Simulation summary

The initial uptake of tricarbonyl(trimethylenemethane)ruthenium after the inhibitor N,N-dimethylaniline (100 Pa; a full layer wherever it stays) on bare TiN(100) against amorphous SiO<sub>2</sub> terminated by 4.1 OH per nm² (precursor pressure at the surface 10 Pa) was studied in transition-state theory on r²SCAN+rVV10 (no better than guessing on published processes) (remark: this method missed its lab check on sticking probabilities; first steps on ideal surfaces, not a film's selectivity; one patch of a glass that a learned potential made; the limits are for a further step that takes 1 s or no time; the reference surface relaxed to a lower form; the slab has a lower form; this approach missed its lab check on selectivity), where its lower limit of log10 of the uptake rate on TiN(100) over that on SiO<sub>2</sub> at 250 °C equals 3.7, its lower limit of log10 of the uptake rate on TiN(100) over that on SiO<sub>2</sub> at 350 °C equals -16.8, its upper limit of lg(R_TiN(100)/R_SiO<sub>2</sub>) at T = 250 °C equals 8.7 and its upper limit of lg(R_TiN(100)/R_SiO<sub>2</sub>) at T = 350 °C equals -7.4.